one S atom on free-standing monolayer h-BN with a 21.8° tilt grain boundary of pentagons and heptagons containing B–B bonds, the two faces of the relaxed defect are inequivalent, one labelled upper by r²SCAN+rVV10 (remark: r2SCAN+rVV10 missed the one such barrier measured; bonds of the sheet break open) -> ETS for permeation (relative to the free atom) 1.26 eV, energy relative to an adatom on the pristine sheet, at the transition state for passing through 2.01 eV
single Zr atom on freestanding pristine monolayer 1T-PtS₂ by rev-vdW-DF2 on r²SCAN+rVV10 geometries (remark: the same calculation in r2SCAN+rVV10 missed its lab check; may not be converged) -> energy at the penetration transition state, referenced to the free atom -5.30 eV
GaSe monolayer, free-standing, with one top-side Se point vacancy and one Sc atom by rev-vdW-DF2 on r²SCAN+rVV10 geometries (remark: the same calculation in r2SCAN+rVV10 missed its lab check; may not be converged) -> energy at the penetration transition state, referenced to the free atom -2.81 eV, transition-state energy for passing through the sheet, relative to an adatom on the pristine sheet -0.25 eV
one Zr atom on free-standing monolayer 1H-WS2 with O in place of one S of the upper face by r²SCAN+rVV10 (remark: this method missed its lab check) -> energy at the penetration transition state, referenced to the free atom 0.47 eV, energy relative to bulk Zr at the transition state for passing through 6.43 eV, transition-state energy for passing through the sheet, relative to an adatom on the pristine sheet 2.69 eV